Computed values

| Crystal | Space group | Functional | Remark | Net moment [μB per atom] |
|---|---|---|---|---|
| β1-trinickel silicide | - | DFT-PBE | - | 0.00 |
| ThNiGe | P6_3/mmc, hexagonal | DFT (r2SCAN) | - | 0.00 |
| LaAuSb | P6_3/mmc, hexagonal | r²SCAN+rVV10 | - | 0.00 |
| BaRh2B2 | Fddd, orthorhombic | DFT (r2SCAN) | - | 0.00 |
| Pb2CdI6 | P-31m, trigonal | r²SCAN+rVV10 | - | 0.00 |
| CdAl2Te4 | P-42m, tetragonal | HSE06+D3 | - | 0.00 |
| W2N3 | P63/mmc | DFT (r2SCAN) | - | 0.00 |
| PtSi39 | I-4, tetragonal | DFT (r2SCAN) | - | 0.00 |
| Na3Sc2O4F | R-3m, rhombohedral | DFT (r2SCAN) | - | 0.00 |
| NaYS2 | R-3m | r²SCAN+rVV10 | - | 0.00 |
| K6MgO4 | P63mc | DFT (r2SCAN) | - | 0.00 |
| SrY4S5 | I4/mmm, tetragonal | DFT (r2SCAN) | - | 0.00 |
| CuTe2I | P2_1/c, monoclinic | r²SCAN+rVV10 | - | 0.00 |
| Y2CF2 | P-3m1 | hybrid DFT (HSE06) | - | 0.00 |
| Ba3Sc2O5I2 | I4/mmm, tetragonal | DFT (r2SCAN) | - | 0.00 |
| HfGeSe | P4/nmm, tetragonal | r²SCAN+rVV10 | - | 0.00 |
| LiLa2Rh2 | Immm, orthorhombic | DFT (r2SCAN) | - | 0.00 |
| TbZrSb | I4/mmm, tetragonal | r²SCAN+rVV10 | 4f moments left out; the magnetic order is undecided | 0.00 |
| CsRb4F5 | I4/m, tetragonal | DFT (r2SCAN) | - | 0.00 |
| Zr3Tl2N2 | R-3m, rhombohedral | DFT (r2SCAN) | - | 0.00 |
| BaScGe | P4/nmm, tetragonal | DFT-PBE | - | 0.18 |
| K2NaSb | P6_3/mmc, hexagonal | DFT (r2SCAN) | - | 0.00 |
| CuReO4 (copper(I) perrhenate) | I-4, tetragonal | r²SCAN+rVV10 | - | 0.00 |
| TbNiGe2 | Cmcm | DFT (r2SCAN) | 4f moments left out | 0.00 |